Simulation summary

| crystal | system | functional | remark | E_a for desorption of the gaseous product (Arrhenius, 250 °C) [eV] | common logarithm of k_des in s⁻¹ for the volatile product at 250 °C |
|---|---|---|---|---|---|
| methylated amorphous SiO2 (a model of SiOCH), with 2.8 Si-CH3 and 1.4 OH per nm² | reaction O-H* + AlMe3 → O-AlMe2* + CH4 (AlMe3 = trimethylaluminium), 1.45 nm² cell, gas at 10 Pa | transition-state theory on optB88-vdW//r²SCAN+rVV10 | not checked against measurements; one patch of a glass that a learned potential made; the slab may have a lower form | 0.06 | 12.8 |